Relaxed structures from a DFT study of In on Si's site near the interface of amorphous SiO2 on amorphous InGaZnO4

They can include metastable forms and reference structures, such as a clean host or a free molecule. Learned potentials proposed many of the starting structures, and made any amorphous part.

A periodic cell (Ga40In41O300Si69Zn40, net moment 1 μB), relaxed in HSE06:
490
Lattice="11 11 0 -11 11 0 0 0 26.3236" pbc="T T T"
O -4.141 4.557 0.041
O -6.275 10.328 0.046
O 4.741 10.324 0.029
O -4.131 15.555 0.024
O 7.614 9.966 0.149
Si -1.716 10.083 0.089
Si 9.306 10.076 0.064
O -3.408 9.971 0.167
O -1.279 11.559 0.382
O 9.74 11.553 0.365
O -4.307 12.903 0.399
O 6.695 12.9 0.414
O 1.549 7.498 0.529
O 1.547 18.495 0.533
Zn 0.424 5.817 0.593
Zn -2.171 13.168 0.585
Zn 8.832 13.151 0.589
O -6.372 14.772 0.55
O 4.621 14.775 0.581
Zn 0.427 16.81 0.594
O 2.154 2.497 0.727
Ga -4.745 11.166 0.717
Ga 6.268 11.154 0.711
O 2.155 13.502 0.727
O -8.902 10.443 0.818
O 2.116 10.447 0.819
In -5.615 5.817 0.938
In 5.389 5.807 0.92
O -1.48 6.063 1.007
O -1.476 17.06 1.001
O -4.364 7.476 1.125
O 6.661 7.454 1.112
O -1.023 9.068 1.174
O -1.012 20.058 1.155
In -2.391 7.619 1.883
Ga 0.939 8.74 1.919
In -2.372 18.614 1.892
Ga 0.935 19.744 1.91
Zn 3.004 3.877 1.97
Zn 2.999 14.877 1.982
O -1.935 3.214 2.18
O 1.056 4.739 2.185
In -9.094 12.01 2.205
In 1.913 12.011 2.206
O -1.934 14.225 2.182
O 1.054 15.739 2.193
O -4.945 10.796 2.483
O 6.063 10.779 2.475
O 4.34 5.413 2.684
Zn -6.377 9.396 2.732
Zn 4.62 9.397 2.729
O 4.324 16.419 2.693
O -8.275 8.476 2.844
O 2.721 8.477 2.848
Ga -0.301 3.613 2.867
Ga -0.301 14.611 2.874
O -0.017 7.502 3.091
O -10.253 10.263 3.131
O 0.758 10.268 3.134
O -0.027 18.503 3.09
O 6.006 13.842 3.193
O -4.987 13.852 3.198
O 0.453 2.014 3.326
O -7.486 10.948 3.344
O 3.516 10.947 3.349
O 0.456 13.013 3.324
O -7.859 13.541 3.433
O 3.141 13.539 3.448
Zn -3.124 13.507 3.484
Zn 7.869 13.495 3.474
Zn 3.671 7.002 3.749
O -2.828 8.567 3.662
O 8.174 8.553 3.678
Ga -5.421 15.525 3.804
Ga 5.565 15.513 3.802
Zn 3.671 18.007 3.762
O -3.974 5.618 3.922
Zn 0.814 5.918 3.892
Zn -3.575 10.319 3.854
Zn 7.412 10.305 3.871
Zn 0.812 16.919 3.891
In -5.955 12.213 4.009
In 5.047 12.207 4.016
O -3.959 16.631 3.954
Ga -8.756 9.858 4.161
Ga 2.249 9.86 4.173
O -2.426 11.851 4.247
O -5.849 8.225 4.27
O 5.146 8.218 4.253
O 8.56 11.842 4.251
O -0.632 4.54 4.493
O -0.628 15.537 4.507
In -0.356 0.626 4.665
In -0.343 11.623 4.665
In -1.037 8.169 4.783
In -1.028 19.186 4.787
O 2.429 6.143 4.934
Zn -4.147 7.406 4.856
Zn 6.844 7.411 4.877
O 2.421 17.146 4.941
Ga -8.429 13.214 5.162
Ga 2.588 13.202 5.183
O -4.822 10.908 5.267
O 6.149 10.885 5.267
In -2.579 4.958 5.381
O -9.245 11.573 5.393
O 1.766 11.561 5.416
In -2.563 15.966 5.401
O -6.215 15.592 5.463
O 4.779 15.586 5.463
O -3.674 14.186 5.597
O 7.309 14.179 5.592
O -8.356 9.02 5.71
O 2.667 9.017 5.72
O -0.421 9.839 5.719
O -0.401 20.845 5.734
O -2.401 6.967 5.824
O -6.735 12.887 5.9
O 4.286 12.887 5.921
O -2.374 17.983 5.882
Zn -5.915 9.327 5.974
Zn 5.032 9.317 5.966
O 0.204 7.018 6.114
O 0.2 18.037 6.121
O -0.886 1.898 6.291
O 1.89 3.568 6.252
Zn -0.104 3.686 6.323
Ga 3.167 4.988 6.279
O -0.875 12.876 6.305
O 1.896 14.56 6.26
Zn -0.102 14.666 6.34
Ga 3.167 15.987 6.283
In -3.052 12.264 6.358
In 7.942 12.286 6.372
Ga 1.904 7.537 6.529
Ga 1.903 18.54 6.523
Ga -5.327 14.539 6.744
Ga 5.66 14.526 6.753
O 6.244 7.948 6.914
O -4.744 7.968 6.964
In -8.965 10.503 7.241
O -1.538 4.795 7.283
In 2.054 10.493 7.277
O -1.526 15.8 7.304
O -2.789 10.519 7.437
O 8.221 10.502 7.356
O 2.995 17.381 7.448
O 3.001 6.376 7.45
Ga -0.95 6.623 7.534
O -6.733 10.168 7.55
Ga -0.984 17.659 7.52
Zn -0.92 9.832 7.599
O 4.284 10.154 7.589
Ga -6.467 11.988 7.636
O -4.845 12.857 7.602
O 6.171 12.856 7.644
Zn -0.927 20.856 7.617
O -4.383 4.92 7.674
Ga 4.568 11.968 7.668
O -4.382 15.919 7.692
Ga 7.532 8.877 7.82
Ga -3.436 8.86 7.885
O -6.979 14.899 7.896
O 4.019 14.91 7.897
O 1.61 8.622 8.186
O -8.219 12.275 8.21
O 2.808 12.262 8.216
O 1.616 19.638 8.19
Zn -0.601 1.691 8.303
O -1.75 8.132 8.259
Zn -0.614 12.657 8.33
O -1.785 19.157 8.331
Ga 2.415 3.043 8.45
Zn -5.256 6.638 8.397
Zn 5.731 6.639 8.377
O -10.638 11.029 8.409
O 0.355 10.996 8.438
O -2.494 13.22 8.448
Ga 2.429 14.027 8.443
O 8.516 13.22 8.474
Ga -3.004 4.038 8.594
Ga -3.008 15.021 8.606
O 0.586 3.279 8.714
O 0.591 14.264 8.698
O 0.388 6.151 8.805
O 0.366 17.204 8.798
In 2.324 6.958 9.41
Ga -4.161 12.48 9.407
In 2.331 17.965 9.399
O -6.621 7.643 9.49
O 4.389 7.64 9.47
O 6.883 9.156 9.529
Ga 6.876 12.479 9.503
O -4.121 9.128 9.591
Ga -0.18 15.682 9.626
Ga -0.188 4.662 9.701
In -6.212 9.617 9.688
O -5.937 11.711 9.655
O 5.115 11.7 9.717
In 4.799 9.613 9.764
Zn -6.146 15.085 9.806
Zn 4.862 15.092 9.815
O -2.03 4.923 9.925
O -4.352 14.305 9.939
O 6.662 14.335 9.921
O -2.013 15.849 9.941
Zn 0.951 9.625 9.977
Zn 0.995 20.632 9.951
O 3.157 14.027 10.236
O -7.868 14.042 10.25
O -4.665 6.186 10.418
O -4.638 17.186 10.432
O 3.581 5.564 10.579
O 3.548 16.56 10.563
O -8.108 10.094 10.707
O 2.872 10.133 10.729
O -0.707 21.258 10.68
In 8.529 9.205 10.772
O -0.673 10.319 10.819
O -3.313 11.7 10.842
In -2.622 9.642 10.918
In -7.848 12.108 10.889
O 7.812 11.815 10.971
In 3.174 12.127 10.957
O 1.439 7.993 11.094
O 1.452 18.987 11.106
Ga -3.025 5.918 11.197
Ga -3.039 16.772 11.225
O -1.111 2.615 11.33
O 0.634 4.99 11.315
Ga -6.186 6.736 11.326
Ga 4.836 6.768 11.3
O 0.628 15.934 11.262
O -1.201 13.473 11.414
Zn 2.462 15.275 11.544
Ga -0.509 0.878 11.594
Zn 2.482 4.3 11.58
O -1.952 18.206 11.617
O -1.97 7.339 11.656
Ga -0.392 11.858 11.815
In -3.221 13.62 11.829
In 7.849 13.849 11.768
O 1.25 1.407 11.853
O 4.762 8.52 12.005
O 1.3 12.577 11.961
O -6.243 8.478 12.077
O -5.277 13.443 12.333
O 5.788 13.559 12.333
In 0.218 17.845 12.317
In 0.2 6.905 12.361
Zn -0.159 3.772 12.644
O -3.391 4.761 12.583
O 7.604 9.376 12.599
Zn -0.264 14.731 12.557
O -3.43 15.6 12.581
In -8.285 8.921 12.729
In 2.732 8.964 12.744
O -3.417 9.458 12.828
Zn 7.894 11.267 13.039
O -7.391 12.011 12.965
O 3.667 12.157 13.007
O 4.629 5.779 13.135
O 4.582 16.705 13.081
O 9.946 11.054 13.219
O 2.242 6.953 13.431
O -1.066 11.017 13.374
O 2.226 17.865 13.416
O 2.486 4.276 13.473
Ga -5.247 9.188 13.539
Ga 5.815 9.207 13.469
O 5.977 11.119 13.514
Si -5.923 12.478 13.509
Si 5.188 12.545 13.484
O 2.485 15.157 13.473
O -0.538 19.415 13.523
O -0.665 5.452 13.615
Zn -2.454 7.898 13.552
O -0.586 16.394 13.565
Zn -2.468 18.884 13.593
O -0.543 8.38 13.702
O -5.063 11.106 13.673
Zn -3.082 11.18 13.742
O -9.643 10.216 13.805
O 1.386 10.189 13.767
O 8.253 13.086 13.824
In -5.149 15.148 13.768
Si 3.142 5.689 13.926
In -9.255 12.445 13.93
In 5.979 15.211 13.881
Si 3.143 16.611 13.917
In 1.952 12.957 13.982
O -2.742 13.072 13.987
Si -0.231 20.901 14.033
O -0.097 2.555 14.123
Si -0.147 9.884 14.139
O -0.087 13.615 14.143
O -4.373 7.788 14.438
O 6.693 7.864 14.371
O 4.117 9.242 14.485
O -6.945 9.256 14.526
O -5.981 13.495 14.729
O 5.184 13.499 14.758
Si -1.552 2.473 14.854
Si -1.498 13.532 14.946
Si -1.244 5.403 15.117
Si -1.059 16.42 15.107
O -2.361 6.598 15.268
O -2.023 17.695 15.278
O -1.901 3.965 15.412
O -1.845 15.041 15.45
O -4.66 5.299 15.517
O 3.486 5.723 15.524
O 3.441 16.622 15.507
Si -3.99 6.714 15.597
O -4.332 15.699 15.618
O -0.784 21.002 15.561
O -0.662 10.036 15.684
O -8.866 12.849 15.836
O 2.185 12.777 15.932
In -3.939 17.732 15.966
O -1.416 1.489 16.121
Si 4.176 9.619 16.07
Si -6.919 9.676 16.109
O 0.224 16.508 16.076
O -0.07 5.705 16.16
O 5.39 10.669 16.233
O -1.289 12.555 16.213
O -5.632 10.632 16.296
O -3.121 10.79 16.484
O -8.227 10.449 16.637
Si -1.512 11.014 16.644
Si 9.448 10.963 16.613
O 2.842 10.304 16.666
O 7.872 10.636 16.71
Si 3.469 5.138 17.044
O 4.617 8.342 16.953
Si 3.656 16.099 17.03
O -4.239 7.349 17.06
O -6.669 8.408 17.056
Si -8.496 11.995 17.118
O 4.413 14.696 17.066
O -6.51 14.895 17.07
Si 2.527 11.839 17.159
Si -4.501 11.228 17.257
Si 6.466 11.169 17.31
O -4.668 12.834 17.39
O 1.962 4.761 17.502
O 6.331 12.772 17.466
Si 0.513 5.472 17.627
Si 0.645 16.432 17.617
O 2.181 15.95 17.704
O 6.593 6.806 17.848
Si -5.641 7.468 17.866
O -7.191 12.527 17.926
Si -6.005 13.613 17.908
O 3.802 12.364 18.028
Si 4.956 13.492 17.964
O 4.552 17.081 17.963
O 4.012 6.204 18.14
O 10.081 10.743 18.073
Si 5.134 7.376 18.153
O -1.083 10.729 18.161
O 1.294 11.822 18.201
O -9.665 12.041 18.229
O 0.517 17.929 18.236
O 0.655 6.953 18.275
O -0.494 4.571 18.519
O -0.352 15.464 18.456
O -4.57 10.582 18.742
O 6.237 10.517 18.776
Si -0.028 0.724 18.994
Si -0.057 11.64 19.027
O -0.919 2.053 19.246
O -5.201 8.087 19.305
O -0.871 13.012 19.275
O -5.65 14.143 19.405
O 5.3 14.062 19.446
O 2.54 19.056 19.546
O 5.376 8.157 19.554
Si 1.174 7.371 19.733
O 2.559 8.21 19.673
Si -0.628 14.523 19.74
Si 1.086 18.351 19.674
Si -0.711 3.559 19.759
Si -5.164 9.614 19.884
Si 5.681 9.687 20.023
O -6.717 9.91 20.257
O -10.704 11.027 20.407
O 0.277 10.95 20.432
O 0.105 19.395 20.419
O 3.071 3.893 20.455
O 0.116 8.316 20.518
O 3.114 15.067 20.498
O 1.429 6.016 20.556
O 4.213 10.095 20.588
O 1.257 17.022 20.568
O 0.588 3.545 20.703
O -1.959 4.042 20.689
O 0.665 14.489 20.697
Si 4.686 14.834 20.7
Si -6.337 14.856 20.662
O -1.876 15.049 20.651
Si -7.722 8.774 20.8
O 5.117 5.403 20.856
O 5.305 16.322 20.888
Si 3.253 8.86 20.997
Si 1.759 4.547 21.101
Si 1.736 15.591 21.116
Si 0.526 9.661 21.346
O -4.36 9.804 21.264
O 6.667 9.838 21.281
Si 0.569 20.703 21.269
O -6.993 7.612 21.673
O -8.867 9.519 21.661
O 3.953 7.674 21.868
O 2.054 9.514 21.851
O -6.015 14.04 22.013
O 4.934 13.981 22.048
Si -6.021 6.385 22.058
Si 4.941 6.42 22.1
Si -2.183 14.947 22.236
Si -2.225 3.939 22.278
O 6.424 6.946 22.41
O -4.587 6.977 22.456
O -3.448 13.993 22.515
O 7.509 13.995 22.564
O 1.906 4.713 22.696
O -0.308 9.835 22.688
O 1.85 15.75 22.713
O -0.227 20.804 22.651
O -2.173 8.026 22.843
Si -4.341 10.368 22.797
Si 6.717 10.372 22.821
O -2.154 19.035 22.816
O -4.993 11.844 22.896
O -2.494 16.406 22.915
O -0.882 3.432 23.014
O -2.523 5.395 22.975
O 6.032 11.826 22.977
Si -4.892 13.44 22.992
Si 6.073 13.425 23.038
O -0.856 14.437 23.002
O -2.77 10.587 23.149
O 8.301 10.601 23.118
Si -3.199 6.854 23.218
Si -3.182 17.857 23.176
O 4.316 16.556 23.308
O 4.351 5.549 23.361
Si -1.661 9.46 23.42
Si 9.401 9.46 23.383
O -5.017 9.37 23.848
Si 2.896 5.053 23.909
O 6.068 9.338 23.85
Si 2.878 16.063 23.9
O -5.209 13.924 24.509
O 5.749 13.926 24.545
Si -0.47 3.465 24.582
Si -0.461 14.466 24.573
O 2.346 6.337 24.749
O 0.695 2.38 24.843
O 2.937 3.687 24.791
O -3.456 6.892 24.828
O 0.7 13.378 24.843
O 2.935 14.696 24.783
O 2.347 17.344 24.751
O -3.436 17.878 24.79
O -1.356 9.388 24.994
O -1.311 20.395 24.965
O -8.189 9.086 25.084
O 2.818 9.086 25.084
O -8.065 11.917 25.111
O 2.945 11.923 25.112
O -0.145 4.955 25.175
O -0.138 15.955 25.172
O -1.9 3.201 25.337
O -1.894 14.203 25.322
Si 2.209 2.366 25.433
Si 2.215 13.37 25.431
In 6.191 8.432 25.628
In -4.837 8.45 25.627
In -2.326 5.279 25.671
Si 2.743 7.579 25.714
In -2.316 16.284 25.656
Si 2.739 18.581 25.72
Si -7.871 10.482 25.892
Si 3.141 10.483 25.889
Si -5.063 14.227 26.088
Si 5.927 14.226 26.119
O -6.708 7.287 26.194
O 4.297 7.284 26.191

A periodic cell (Ga40In41O300Si69Zn40, charge -1), relaxed in HSE06:
490
Lattice="11 11 0 -11 11 0 0 0 26.3236" pbc="T T T"
O -4.132 4.558 0.023
O -6.253 10.32 0.006
O 4.75 10.329 0.01
Si -1.7 10.078 0.089
Si 9.293 10.064 0.091
O -3.39 9.961 0.164
O 7.604 9.965 0.202
O 9.746 11.547 0.32
O -1.264 11.555 0.378
O -4.298 12.891 0.364
O 6.71 12.9 0.426
O 1.554 7.502 0.524
O -6.365 14.76 0.52
O 1.553 18.501 0.527
Zn 0.433 5.815 0.588
Zn 8.848 13.144 0.578
Zn -2.168 13.158 0.571
O 4.637 14.766 0.575
Zn 0.433 16.818 0.582
O 2.162 2.499 0.719
Ga -4.737 11.158 0.695
Ga 6.258 11.161 0.725
O 2.163 13.502 0.715
O -8.866 10.454 0.812
O 2.13 10.457 0.81
In -5.614 5.806 0.936
In 5.388 5.789 0.896
O -1.472 6.063 0.991
O -1.471 17.06 0.979
O 6.649 7.439 1.108
O -4.35 7.455 1.108
O -1.012 9.062 1.173
O -1.014 20.069 1.19
In -2.383 7.611 1.874
Ga 0.936 8.733 1.919
In -2.384 18.603 1.869
Ga 0.948 19.731 1.937
Zn 2.987 3.877 1.977
Zn 2.989 14.883 1.98
O -1.941 14.238 2.149
O -1.948 3.229 2.156
O 1.046 4.738 2.18
In -9.093 12.008 2.203
In 1.915 12.013 2.197
O 1.055 15.738 2.172
O -4.961 10.788 2.456
O 6.037 10.787 2.486
O 4.315 5.411 2.654
Zn -6.408 9.401 2.725
O 4.315 16.418 2.686
O 2.724 8.48 2.845
Zn 4.613 9.397 2.755
Ga -0.303 14.61 2.841
Ga -0.313 3.611 2.855
O -8.28 8.485 2.857
O -0.023 7.494 3.084
O -10.244 10.267 3.123
O 0.749 10.262 3.12
O -5.008 13.861 3.144
O -0.023 18.482 3.077
O 5.99 13.843 3.193
O 0.419 2 3.285
O 0.44 13.007 3.291
O -7.489 10.949 3.361
O 3.506 10.95 3.358
O -7.901 13.535 3.431
O 3.122 13.54 3.438
Zn 7.855 13.506 3.448
Zn -3.137 13.542 3.46
O -2.835 8.571 3.639
O 8.152 8.568 3.628
Zn 3.665 6.997 3.742
Zn -3.572 10.329 3.813
Ga -5.426 15.531 3.768
Ga 5.55 15.515 3.802
Zn 3.656 18.013 3.766
O -3.982 5.614 3.908
Zn 0.8 5.91 3.895
Zn 7.421 10.321 3.854
O -3.961 16.632 3.866
Zn 0.804 16.905 3.902
In -5.955 12.224 3.976
In 5.038 12.207 4.025
O -5.847 8.223 4.25
Ga -8.773 9.895 4.21
Ga 2.233 9.866 4.169
O -2.432 11.869 4.199
O 8.549 11.867 4.232
O 5.135 8.216 4.284
O -0.64 4.532 4.485
O -0.626 15.52 4.477
In -0.362 11.637 4.645
In -0.359 0.637 4.658
Zn -4.151 7.405 4.841
Zn 6.841 7.408 4.824
In -1.048 8.177 4.766
In -1.06 19.163 4.75
O 2.417 6.149 4.922
O 2.421 17.128 4.934
O -4.8 10.928 5.234
Ga -8.438 13.187 5.184
Ga 2.558 13.208 5.172
O 6.17 10.894 5.27
In -2.554 15.979 5.342
In -2.581 4.954 5.365
O -9.259 11.545 5.415
O 1.728 11.569 5.4
O -6.204 15.651 5.437
O -3.663 14.216 5.516
O 4.767 15.586 5.463
O 7.294 14.191 5.597
O -8.385 9.003 5.723
O 2.617 9.025 5.717
O -0.478 9.859 5.703
O -0.512 20.849 5.671
O -2.41 6.965 5.798
O -6.707 12.937 5.839
O -2.437 17.979 5.795
Zn -5.912 9.331 5.925
O 4.248 12.873 5.903
Zn 5.082 9.321 6
O 0.184 7.026 6.099
O 0.168 17.985 6.065
O 1.881 3.584 6.236
O 1.872 14.567 6.248
O -0.897 1.898 6.284
Zn -0.12 3.681 6.338
Ga 3.165 5.005 6.263
In -3.074 12.275 6.309
O -0.908 12.878 6.299
Zn -0.122 14.668 6.335
Ga 3.155 15.985 6.295
In 7.936 12.277 6.355
Ga 1.879 7.545 6.526
Ga 1.865 18.518 6.506
Ga -5.318 14.585 6.699
Ga 5.657 14.548 6.754
O -4.748 7.976 6.949
O 6.249 7.981 6.993
O -1.554 4.815 7.277
In 2.019 10.497 7.266
O -1.537 15.813 7.27
O 2.966 6.384 7.444
In -8.926 10.466 7.376
O 2.992 17.391 7.447
Ga -0.979 6.642 7.513
O -6.71 10.199 7.455
O 8.179 10.546 7.458
O -2.822 10.565 7.464
O -4.815 12.932 7.514
Ga -0.957 17.641 7.519
Zn -0.954 9.856 7.586
O 4.252 10.158 7.573
Ga -6.442 12.025 7.57
Ga 4.516 11.976 7.649
O 6.13 12.86 7.604
Zn -0.946 20.839 7.553
O -4.409 4.936 7.699
O -4.387 15.931 7.692
Ga -3.462 8.888 7.875
Ga 7.545 8.886 7.917
O -6.987 14.938 7.865
O 4 14.904 7.892
O -8.223 12.354 8.028
O 1.492 19.568 8.128
O -1.777 8.152 8.231
O 1.58 8.632 8.184
O 2.759 12.272 8.187
O -1.766 19.142 8.239
Zn -0.639 1.669 8.322
Zn -0.637 12.669 8.333
Ga 2.394 3.076 8.39
Zn -5.275 6.661 8.399
Zn 5.747 6.655 8.408
O -10.705 11.005 8.404
O 0.323 11.002 8.435
O 8.491 13.251 8.428
O -2.505 13.259 8.472
Ga 2.41 14.032 8.461
Ga -3.026 4.045 8.603
Ga -3.023 15.053 8.613
O 0.56 3.284 8.704
O 0.573 14.265 8.709
O 0.359 6.182 8.797
O 0.384 17.189 8.793
In 2.299 6.978 9.405
Ga -4.168 12.529 9.356
Ga 6.818 12.504 9.399
In 2.332 18.025 9.403
O 4.361 7.647 9.483
O -6.603 7.675 9.496
O -5.9 11.761 9.478
O -4.147 9.146 9.58
O 6.889 9.146 9.633
In -6.241 9.682 9.62
Ga -0.186 15.689 9.639
Ga -0.195 4.687 9.671
O 5.05 11.714 9.674
In 4.781 9.62 9.753
Zn -6.19 15.101 9.766
Zn 4.858 15.113 9.815
O -2.028 4.863 9.941
O 6.642 14.317 9.934
O -2.021 15.903 9.914
Zn 0.923 9.643 9.983
O -8.26 10.244 9.992
O -4.406 14.315 9.976
Zn 0.877 20.619 9.969
O -7.913 14.02 10.211
O 3.152 14.031 10.244
O -4.666 17.188 10.426
O -4.672 6.146 10.458
O 3.522 5.553 10.559
O 3.533 16.582 10.554
O 2.852 10.132 10.722
O -0.705 10.355 10.825
O 7.716 11.741 10.8
O -3.387 11.763 10.848
In -7.944 12.064 10.804
In 8.406 9.719 10.934
In -2.676 9.759 10.88
O 10.372 10.378 10.909
In 3.179 12.125 10.974
O 1.402 7.999 11.095
Ga -3.04 5.805 11.236
Ga -3.024 16.867 11.2
O 1.512 19.043 11.168
O 0.575 4.964 11.326
Ga -6.194 6.736 11.332
Ga 4.799 6.765 11.291
O 0.61 15.959 11.271
O -1.202 13.478 11.424
O -1.103 2.468 11.486
Zn 2.412 4.264 11.547
Zn 2.436 15.302 11.529
O -1.975 7.219 11.686
O -1.943 18.257 11.671
In -3.23 13.626 11.85
In 7.839 13.617 11.815
Ga -0.383 11.877 11.853
Ga -0.268 0.884 11.966
O 4.747 8.528 12.011
O 1.318 12.56 11.973
O -6.303 8.427 12.137
O 1.471 1.514 12.181
O -6.777 11.226 12.24
In 0.165 17.902 12.311
In 0.149 6.897 12.351
O 5.813 13.429 12.36
O -3.392 15.617 12.502
O -3.347 4.581 12.577
Zn -0.294 14.76 12.571
Zn -0.344 3.827 12.662
In 2.716 8.944 12.736
O -5.23 13.427 12.706
O -3.439 9.492 12.769
O 7.682 9.498 12.836
O 4.535 5.723 13.048
In -8.256 8.789 12.967
O 3.667 12.083 13.036
O 4.602 16.631 13.084
O 2.189 6.904 13.402
O -1.068 11.006 13.397
Si -6.037 12.124 13.359
O 2.426 4.22 13.491
Zn -2.479 7.91 13.49
Ga 5.803 9.126 13.523
Ga -5.23 9.182 13.55
O 10.029 11.049 13.495
Si 5.177 12.477 13.535
O 2.512 15.092 13.456
O 2.231 17.767 13.459
O -0.546 16.401 13.59
Zn -2.463 18.833 13.608
O -0.712 5.475 13.673
O -0.583 8.37 13.703
O 5.965 11.065 13.698
In -5.064 15.242 13.722
O -0.528 19.381 13.663
O 1.372 10.144 13.771
Zn -3.048 11.191 13.806
Zn 7.961 11.168 13.786
Si 3.102 5.663 13.908
O -9.558 10.083 13.868
In 6.013 15.161 13.887
Si 3.172 16.529 13.932
O -4.97 11.054 13.981
In 1.977 12.986 13.994
O -2.701 13.096 14.005
O 8.277 13.066 14.006
O -0.066 13.589 14.118
In 1.964 2.105 14.246
O -0.097 2.669 14.198
O 6.629 7.624 14.165
Si -0.16 9.86 14.154
Si -0.111 20.836 14.203
O -4.301 7.739 14.364
O -7.039 12.771 14.406
O 4.087 9.162 14.523
O -6.876 9.168 14.619
O 5.155 13.487 14.769
Si -1.501 2.508 15.002
Si -1.453 13.535 14.963
Si -1.022 16.431 15.132
Si -1.229 5.429 15.2
O -2.04 17.655 15.304
O -2.33 6.617 15.409
O -4.618 5.286 15.501
O 3.421 5.684 15.495
O -1.748 15.029 15.507
O 3.481 16.542 15.519
O -1.88 3.993 15.55
Si -3.972 6.713 15.594
O -4.741 15.612 15.598
O -0.666 10.008 15.703
In -4.015 17.433 15.807
O -0.634 20.959 15.754
O 2.181 12.976 15.968
Si 4.051 9.611 16.094
O 0.271 16.563 16.09
O -1.321 1.485 16.231
O 1.751 1.897 16.247
O 0.021 5.705 16.166
Si -6.952 9.633 16.183
O -1.242 12.534 16.215
O 5.381 10.501 16.316
O -5.617 10.469 16.471
O 2.754 10.473 16.509
O 7.894 10.677 16.54
O -3.102 10.804 16.532
O -8.26 10.464 16.589
Si 9.497 10.946 16.69
Si -1.49 11.007 16.666
Si 3.554 5.106 17.01
O -4.34 7.415 16.998
O -6.785 14.648 17
O -6.838 8.348 17.142
O 4.151 8.384 17.128
Si 2.504 11.958 17.139
O 4.475 14.668 17.099
Si 3.686 16.051 17.052
Si 6.5 11.079 17.295
Si -4.487 11.192 17.315
Si -8.609 11.9 17.295
O -4.777 12.786 17.349
O 6.654 7.493 17.428
O 6.332 12.683 17.458
O 2.063 4.994 17.642
Si 0.686 16.45 17.626
Si 0.549 5.537 17.663
O 2.207 15.913 17.719
Si -5.702 7.468 17.872
Si -6.123 13.515 17.919
O 4.453 6.039 17.982
Si 5.181 7.493 18.015
O 3.805 12.357 18.038
Si 4.994 13.447 17.985
O 4.577 17.037 17.989
O -7.254 12.379 18.07
O -1.044 10.737 18.184
O 9.915 10.723 18.222
O 1.288 11.916 18.201
O 0.524 7.019 18.326
O 0.602 17.945 18.258
O -0.425 4.552 18.508
O -9.656 11.667 18.51
O -0.34 15.508 18.467
O 6.385 10.442 18.779
O -4.468 10.623 18.834
Si -0.05 11.692 19.036
Si -0.114 0.623 19.153
O -0.875 2.045 19.271
O -5.199 8.103 19.288
O -0.897 13.048 19.272
O -5.697 14.161 19.35
O 5.439 8.078 19.522
O 5.359 14.021 19.465
O 2.604 19.087 19.582
O 2.544 8.162 19.669
Si -0.634 14.557 19.738
Si 1.17 18.347 19.698
Si -0.661 3.556 19.754
Si 1.115 7.404 19.763
Si -5.109 9.611 19.911
Si 5.757 9.606 19.995
O -6.649 9.942 20.308
O 3.086 3.992 20.463
O 4.271 10.041 20.503
O 0.307 11.025 20.451
O 3.124 14.946 20.489
O 0.175 19.349 20.483
O 1.334 6.039 20.586
O 0.111 8.394 20.553
O -10.95 10.974 20.619
Si -6.325 14.868 20.64
O 1.379 17.002 20.556
O 0.629 3.528 20.709
O -1.912 4.06 20.674
O 0.653 14.502 20.7
Si 4.707 14.799 20.7
O -1.882 15.083 20.653
Si -7.675 8.819 20.834
O 5.196 5.388 20.861
O 5.252 16.319 20.88
Si 3.277 8.847 20.952
Si 1.749 4.584 21.112
Si 1.779 15.552 21.106
O -4.291 9.742 21.29
O 6.699 9.775 21.285
Si 0.564 9.732 21.361
Si 0.575 20.654 21.367
O -6.96 7.647 21.715
O -8.83 9.595 21.657
O 3.958 7.658 21.839
O 2.108 9.562 21.808
O -6.008 14.006 21.967
Si -6.005 6.391 22.061
Si 4.953 6.412 22.086
O 4.972 13.972 22.061
Si -2.19 14.932 22.234
Si -2.18 3.964 22.263
O -4.544 6.944 22.419
O 6.417 6.963 22.431
O -3.44 13.952 22.485
O 7.54 14.044 22.558
O 1.888 4.735 22.706
O -0.259 9.888 22.715
O 1.898 15.724 22.702
O -2.142 8.056 22.832
Si -4.304 10.349 22.803
Si 6.795 10.356 22.802
O -2.138 18.977 22.823
O -0.118 20.623 22.808
O -4.988 11.813 22.869
O 6.139 11.826 22.938
O -2.537 16.366 22.948
O -0.851 3.433 23.005
O -2.45 5.427 22.954
Si -4.892 13.412 22.959
Si 6.127 13.422 23.033
O -0.853 14.434 22.988
O 8.392 10.555 23.063
Si -3.159 6.871 23.197
O -2.74 10.607 23.17
Si -3.196 17.834 23.197
O 4.347 5.539 23.338
O 4.346 16.57 23.326
Si -1.621 9.483 23.423
Si -1.568 20.38 23.422
O -4.978 9.346 23.847
Si 2.896 5.059 23.906
O 6.141 9.363 23.868
Si 2.904 16.065 23.9
O -5.21 13.903 24.474
O 5.783 13.895 24.544
Si -0.452 3.462 24.576
Si -0.448 14.463 24.558
O 2.355 6.343 24.746
O 2.353 17.347 24.739
O 0.707 2.372 24.838
O 2.942 3.689 24.78
O -3.429 6.895 24.805
O 0.723 13.384 24.819
O 2.96 14.703 24.788
O -3.448 17.868 24.806
O -1.326 9.384 24.997
O -1.384 20.315 25.014
O -8.181 9.087 25.073
O 2.823 9.092 25.075
O -8.046 11.922 25.097
O 2.961 11.928 25.097
O -0.127 4.95 25.173
O -0.13 15.953 25.156
O -1.887 3.199 25.323
O -1.877 14.189 25.307
Si 2.222 2.366 25.427
Si 2.232 13.375 25.422
In -4.825 8.436 25.627
In 6.195 8.439 25.639
In -2.309 16.267 25.645
In -2.315 5.276 25.656
Si 2.749 7.586 25.712
Si 2.744 18.584 25.713
Si -7.854 10.485 25.876
Si 3.15 10.49 25.878
Si -5.06 14.213 26.054
Si 5.944 14.22 26.116
O -6.704 7.283 26.191
O 4.302 7.288 26.182
O -4.129 15.541 26.31
